Simulation summary

HISS + one-dimensional multiphonon theory with HSE06 coupling predicts that a substitutional Fe impurity at the Ti site (Fe_Ti) in anatase TiO2 [I4_1/amd, tetragonal] (M_tot = 3 μ_B at q = +1, M_tot = 4 μ_B at q = 0) (remark: the same atoms are lower as another defect; the host also self-traps holes; from an extrapolated curve; such values missed their lab check badly, and real capture can be far faster) has a hole trapping cross-section at 300 K, direct multiphonon mechanism, trap charge 0 before capture of 1.1e-16 cm². r2SCAN + one-dimensional multiphonon theory with HSE06 coupling gives the Mg-C pair (Mg_Si–C_i) in 4H-SiC (quasi-cubic (k) Si site, total magnetic moment 1 μB for q = +1 and 0 μB for q = 0, metastable configuration for q = +1) (remark: one charge would lose its carrier to a band; such values missed their lab check badly, and real capture can be far faster) a hole trapping cross-section at 300 K, direct multiphonon mechanism, trap charge 0 before capture of 3.7e-15 cm². DD-r2SCAN + one-dimensional multiphonon theory with HSE06 coupling gives a substitutional Mn impurity at the B site (Mn_B) in c-BN (M_tot = 4 μ_B at q = 0, M_tot = 5 μ_B at q = -1) (remark: from an extrapolated curve; other routes probably dominate; such values missed their lab check badly, and real capture can be far faster) a hole trapping cross-section at 300 K, direct multiphonon mechanism, trap charge -1 before capture of 2.2e-24 cm². r2SCAN + one-dimensional multiphonon theory with HSE06 coupling gives W on In's site next to a vacancy of Ga in InGaZnO4 [P2/m] (with its cations ordered, on the In site with 6 O neighbours at a mean 2.19 Å, net spin 2 μB at charge +2 and 1 μB at charge +1) (remark: one charge would lose its carrier to a band; other routes probably dominate; such values missed their lab check badly, and real capture can be far faster) a direct multiphonon electron capture cross-section at 300 K, charge state +2 of 7e-24 cm². DD-r2SCAN + one-dimensional multiphonon theory with HSE06 coupling predicts that Be on Zr's site in monoclinic ZrO2 [P21/c] (net spin 1 μB at charge -1 and 0 μB at charge -2) (remark: it has rearranged away from the named sites; one charge is never the lowest (negative U); the host also self-traps holes; from an extrapolated curve; near or past the s-wave limit, so it only shows fast capture; such values missed their lab check badly, and real capture can be far faster) has a hole trapping cross-section at 300 K, direct multiphonon mechanism, trap charge -2 before capture of 6e-13 cm². r2SCAN + one-dimensional multiphonon theory with HSE06 coupling predicts that a substitutional Cu impurity at the Sn site (Cu_Sn) in rutile SnO2 [P4_2/mnm, tetragonal] (M_tot = 3 μ_B at q = 0, M_tot = 2 μ_B at q = -1) (remark: the spin is unsure; from an extrapolated curve; near or past the s-wave limit, so it only shows fast capture; such values missed their lab check badly, and real capture can be far faster) has a hole trapping cross-section at 300 K, direct multiphonon mechanism, trap charge -1 before capture of 1.1e-13 cm². HISS + one-dimensional multiphonon theory with HSE06 coupling predicts that antisite In on the P sublattice (In_P) in indium phosphide (InP) (M_tot = 3 μ_B at q = +1, M_tot = 2 μ_B at q = 0) (remark: such values missed their lab check badly, and real capture can be far faster) has a hole trapping cross-section at 300 K, direct multiphonon mechanism, trap charge 0 before capture of 4.4e-19 cm². HISS + one-dimensional multiphonon theory with HSE06 coupling gives a substitutional Sc impurity at the Ge site (Sc_Ge) in rutile GeO2 (M_tot = 1 μ_B at q = 0, M_tot = 0 μ_B at q = -1) (remark: from an extrapolated curve; near or past the s-wave limit, so it only shows fast capture; such values missed their lab check badly, and real capture can be far faster) a hole trapping cross-section at 300 K, direct multiphonon mechanism, trap charge -1 before capture of 4.2e-13 cm². HISS + one-dimensional multiphonon theory with HSE06 coupling gives a substitutional Mo impurity at the Ga site (Mo_Ga) in monoclinic Ga2O3 (Ga site with O coordination number 6 and average bond distance 2.00 Å, supercell moment 2 μB for charge +1, 3 μB for charge 0) (remark: other routes probably dominate; such values missed their lab check badly, and real capture can be far faster) a direct multiphonon electron capture cross-section at 300 K, charge state +1 of 6e-16 cm². HISS + one-dimensional multiphonon theory with HSE06 coupling gives the Ge-Mn pair (Ge_Ga–Mn_Ga) in gallium nitride (GaN) (M_tot = 4 μ_B at q = +1, M_tot = 5 μ_B at q = 0) (remark: such values missed their lab check badly, and real capture can be far faster) a hole trapping cross-section at 300 K, direct multiphonon mechanism, trap charge 0 before capture of 3.1e-17 cm². r2SCAN + one-dimensional multiphonon theory with HSE06 coupling predicts that the Mg-Si pair (Mg_Si–Si_N) in β-Si3N4 (N site with Si coordination number 3 and average bond distance 1.73 Å, supercell moment 0 μB for charge +1, 1 μB for charge 0) (remark: other routes probably dominate; such values missed their lab check badly, and real capture can be far faster) has a direct multiphonon electron capture cross-section at 300 K, charge state +1 of 2.5e-20 cm² and a hole trapping cross-section at 300 K, direct multiphonon mechanism, trap charge 0 before capture of 2.9e-21 cm². HISS + one-dimensional multiphonon theory with HSE06 coupling gives the Ge-vacancy pair (Ge_Al–v_O) in α-Al2O3 (spin state with total moment 0 μB for defect charge +3 and 1 μB for defect charge +2, metastable form of the defect at charge +3) (remark: one charge is never the lowest (negative U); the pair isn't bound at some charges; the repulsion is overstated; such values missed their lab check badly, and real capture can be far faster) a hole trapping cross-section at 300 K, direct multiphonon mechanism, trap charge +2 before capture of 5.7e-24 cm². DD-r2SCAN + one-dimensional multiphonon theory with HSE06 coupling gives the H interstitial (H_i) in 2H-WS2 (spin state with total moment 0 μB for defect charge +1 and 1 μB for defect charge 0, metastable form of the defect at charge +1) (remark: one vibration describes it poorly; from an extrapolated curve; near or past the s-wave limit, so it only shows fast capture; such values missed their lab check badly, and real capture can be far faster) a direct multiphonon electron capture cross-section at 300 K, charge state +1 of 2.8e-13 cm². DD-r2SCAN + one-dimensional multiphonon theory with HSE06 coupling gives a substitutional Y impurity at the In site (Y_In) in bixbyite In2O3 [Ia-3, cubic] (In site with O coordination number 6 and average bond distance 2.19 Å, supercell moment 1 μB for charge +1, 0 μB for charge 0) (remark: the host also self-traps holes; from an extrapolated curve; such values missed their lab check badly, and real capture can be far faster) a hole trapping cross-section at 300 K, direct multiphonon mechanism, trap charge 0 before capture of 9.2e-16 cm². HISS + one-dimensional multiphonon theory with HSE06 coupling gives a missing O atom (v_O) in wurtzite BeO [P6_3mc, hexagonal] (M_tot = 1 μ_B at q = +1, M_tot = 0 μ_B at q = 0) (remark: such values missed their lab check badly, and real capture can be far faster) a hole trapping cross-section at 300 K, direct multiphonon mechanism, trap charge 0 before capture of 2.6e-23 cm². HISS + one-dimensional multiphonon theory with HSE06 coupling gives the Si-vacancy pair (Si_Zn–v_O) in zinc oxide (ZnO) (M_tot = 1 μ_B at q = +3, M_tot = 0 μ_B at q = +2) (remark: one charge is never the lowest (negative U); the pair isn't bound at some charges; from an extrapolated curve; near or past the s-wave limit, so it only shows fast capture; such values missed their lab check badly, and real capture can be far faster) a direct multiphonon electron capture cross-section at 300 K, charge state +3 of 1.2e-12 cm². r2SCAN + one-dimensional multiphonon theory with HSE06 coupling gives a substitutional C impurity at the O site (C_O) in hexagonal La2O3 [P-3m1, trigonal] (spin state with total moment 0 μB for defect charge +4 and 1 μB for defect charge +3, metastable form of the defect at charge +4) (remark: one charge is never the lowest (negative U); from an extrapolated curve; other routes probably dominate; such values missed their lab check badly, and real capture can be far faster) a direct multiphonon electron capture cross-section at 300 K, charge state +4 of 3.9e-18 cm². HSE06 + one-dimensional multiphonon theory predicts that a vacancy of O next to a vacancy of Zr in HfZrO4 [Pc] (on the O site with 1 Hf + 2 Zr neighbours at a mean 2.11 Å, net spin 1 μB at charge +1 and 0 μB at charge 0, in a metastable form at charge +1) (remark: the carrier changes its orbital on the way; the host also self-traps holes; from an extrapolated curve; other routes probably dominate; such values missed their lab check badly, and real capture can be far faster) has a hole trapping cross-section at 300 K, direct multiphonon mechanism, trap charge 0 before capture of 4.5e-18 cm², a hole trapping cross-section at 150 K, direct multiphonon mechanism, trap charge 0 before capture of 6.6e-18 cm², a hole trapping cross-section at 450 K, direct multiphonon mechanism, trap charge 0 before capture of 3.5e-18 cm², a nonradiative hole capture coefficient at 300 K, direct multiphonon emission, for a centre initially in charge state 0 of 3.3e-11 cm³/s and a thermal activation energy of σp near 300 K, hole capture by the defect in charge state 0 of -0.02 eV. HISS + one-dimensional multiphonon theory with HSE06 coupling predicts that interstitial N in wurtzite AlN [P63mc] (net spin 1 μB at charge 0 and 0 μB at charge -1) (remark: other routes probably dominate; such values missed their lab check badly, and real capture can be far faster) has a hole trapping cross-section at 300 K, direct multiphonon mechanism, trap charge -1 before capture of 2e-21 cm². DD-r2SCAN + one-dimensional multiphonon theory with HSE06 coupling predicts that the W interstitial (W_i) in gallium arsenide (GaAs) (M_tot = 2 μ_B at q = +2, M_tot = 1 μ_B at q = +1) (remark: from an extrapolated curve; such values missed their lab check badly, and real capture can be far faster) has a hole trapping cross-section at 300 K, direct multiphonon mechanism, trap charge +1 before capture of 1.1e-17 cm². HISS + one-dimensional multiphonon theory with HSE06 coupling predicts that As on Si's site next to C on O's site in α-quartz SiO2 [P3221] (net spin 0 μB at charge +1 and 1 μB at charge 0) (remark: it has rearranged away from the named sites; the same atoms are lower as another defect; depends on where the coupling is taken; such values missed their lab check badly, and real capture can be far faster) has a hole trapping cross-section at 300 K, direct multiphonon mechanism, trap charge 0 before capture of 2.5e-23 cm². DD-r2SCAN + one-dimensional multiphonon theory with HSE06 coupling predicts that the W-vacancy pair (W_Hf–v_O) in monoclinic HfO2 [P2_1/c, monoclinic] (4-fold Hf-coordinated O site, mean distance 2.20 Å, total magnetic moment 2 μB for q = 0 and 3 μB for q = -1, metastable configuration for q = -1) (remark: from an extrapolated curve; such values missed their lab check badly, and real capture can be far faster) has a direct multiphonon electron capture cross-section at 300 K, charge state 0 of 2.4e-14 cm². DD-r2SCAN + one-dimensional multiphonon theory with HSE06 coupling predicts that Zr on Ga's site in zinc-blende GaP [F-43m] (net spin 1 μB at charge 0 and 2 μB at charge -1) (remark: other routes probably dominate; such values missed their lab check badly, and real capture can be far faster) has a direct multiphonon electron capture cross-section at 300 K, charge state 0 of 1.2e-18 cm². HSE06 + one-dimensional multiphonon theory gives the Bi-Sb pair (Bi_Si–Sb_Si) in Si (M_tot = 1 μ_B at q = +1, M_tot = 0 μ_B at q = 0) (remark: it has rearranged away from the named sites; the pair isn't bound at some charges; one vibration describes it poorly; such values missed their lab check badly, and real capture can be far faster) a hole trapping cross-section at 300 K, direct multiphonon mechanism, trap charge 0 before capture of 1.1e-20 cm², a hole trapping cross-section at 150 K, direct multiphonon mechanism, trap charge 0 before capture of 6.8e-24 cm², a hole trapping cross-section at 450 K, direct multiphonon mechanism, trap charge 0 before capture of 4.4e-19 cm², a nonradiative hole capture coefficient at 300 K, direct multiphonon emission, for a centre initially in charge state 0 of 1.7e-13 cm³/s and a thermal activation energy of σp near 300 K, hole capture by the defect in charge state 0 of 0.25 eV.